First-principles data

DFT-HSE06 run on MoN (P63/mmc), Zn substituting for Mo (site 1 of 2), 1 in 16 (remark: doubtful: it includes the strain energy of another functional's geometry) finished: substitutional energy = 1.30 eV
DFT (LDA) run on CdI2-type SiS2, manganese at the silicon position (Mn(Si)), 1 in 9 finished: calculated widest DOS gap near the Fermi level E_F = 0.501 eV, calculated HOMO-LUMO energy gap ΔE_HL = 0.501 eV
DFT-PBEsol run on Ta6Al7, thin (10-11)-oriented layer, about 13 Å thick, with Si for the outermost Al finished: calculated bandgap energy = 0.00 eV
DFT-r2SCAN run on TiMo2 (P-3m1) finished: cell volume per atom = 15.7 Å³/atom
DFT-PBEsol run on PtNiCu2 (P4/mmm) finished: density of states within about 0.4 eV of the Fermi energy = 1.347 states/eV per atom, largest local magnetic moment (spin contribution) = 0.000 Bohr magnetons
r2SCAN0 run on orthorhombic LaTaO4, rhodium at the tantalum position (Rh(Ta)), 25% Rh finished: calculated widest DOS gap near the Fermi level E_F = 3.016 eV, calculated HOMO-LUMO energy gap ΔE_HL = 3.016 eV, net magnetic moment of the simulation cell (spin only) = 2 Bohr magnetons, largest local magnetic moment (spin contribution) = 1.144 Bohr magnetons
HSE06+D3 run on Hf3Zr2Se10 (C2/m), sheet, 2 layers finished: ionisation energy = 6.10 eV
DFT-PBEsol run on NdAlSi2 (P-3m1) finished: magnetic moment = 0.85 μB per atom
DFT (LDA) run on NiSe2 (P-3m1), two-dimensional (2D) nanosheet, 5 layers finished: WF = 5.07 eV
DFT-HSE06 run on Mn5Si3-type Zr5Si3 (P63/mcm), Zn substituting for Si, 1 in 12 (remark: doubtful) finished: substitutional energy = 1.96 eV
DFT-r2SCAN run on Ru5Pt (P-62m), neutral ruthenium-site vacancy (V(Ru)) (next to 3 Pt and 9 Ru), 36-atom cell finished: average outward breathing displacement of the defect's nearest neighbours = -0.023 Å, maximum displacement of a host atom from its unrelaxed position = 0.052 Å
r2SCAN+D3(BJ) run on HfZr2TiS8 (Pm), two-dimensional (2D) nanosheet, 2 layers finished: energy of cleavage = 0.38 J m⁻²